First-principles data

1. monoclinic C$_{12}$H$_{16}$CdN$_2$S$_8$ in C2/m, -0.8% biaxial strain in the (010) plane: HSE06+D3(BJ) (remark: doubtful) m$_h$* (harmonic average over directions) 2.969 m_e
2. tetragonal PbHgSe$_2$ in I$\bar{4}$2d: PBEsol m$_h$* (harmonic average over directions) 0.879 m_e
3. rhombohedral NaBrF$_2$ in R$\bar{3}$m, at 5 GPa: LDA m$_h$* (harmonic average over directions) 0.871 m_e
4. monoclinic C$_9$H$_3$Cl$_2$NO$_2$S in C2/c, at 3 GPa: r2SCAN+D4 (remark: doubtful) m$_h$* (harmonic average over directions) 3.825 m_e